ReNiSn (F-43m)
functional: GGA-PBEsol
density of states N(E) averaged over approximately EF ± 0.2 eV: 1.140 states/eV per atom
avg. Fermi velocity vF: 2.385 10⁵ m/s
spin polarisation near the Fermi level: -42.12 %
G_VRH: 52.13 GPa
Hill-averaged Young's modulus: 142.3 GPa
elastic modulus C11: 249.4 GPa

InTe2 (P63/mmc)
functional: MS-B86bl
density of states N(E) averaged over approximately EF ± 0.2 eV: 0.631 states/eV per atom

TiAgCu₂ (Pmm2, #25), on the lattice of CoAgCu2
functional: DFT-LDA
remark: doubtful
density of states N(E) averaged over approximately EF ± 0.2 eV: 0.373 states/eV per atom

BaNiBi₂ (Cmcm, #63)
functional: optPBE-vdW
density of states N(E) averaged over approximately EF ± 0.2 eV: 0.396 states/eV per atom

Al₄S₄SeTe (C2/m, #12), on the lattice of Ga4S4SeTe
functional: DFT-LDA
density of states N(E) averaged over approximately EF ± 0.2 eV: 0.224 states/eV per atom

Ta₃NbW₂Cu₂ (Pmm2, #25)
functional: GGA-PBEsol
density of states N(E) averaged over approximately EF ± 0.2 eV: 0.851 states/eV per atom

Hg₂AlBi₅ (Cm, #8), on the lattice of Hg2InBi5
functional: r2SCAN meta-GGA
density of states N(E) averaged over approximately EF ± 0.2 eV: 0.406 states/eV per atom

AuZn₂Ag (P4/mmm, #123)
functional: GGA-PBEsol
density of states N(E) averaged over approximately EF ± 0.2 eV: 0.240 states/eV per atom
avg. Fermi velocity vF: 13.61 10⁵ m/s
G_VRH: 25.14 GPa
Hill-averaged Young's modulus: 70.72 GPa
elastic modulus C11: 132.6 GPa
elastic modulus C12: 124.1 GPa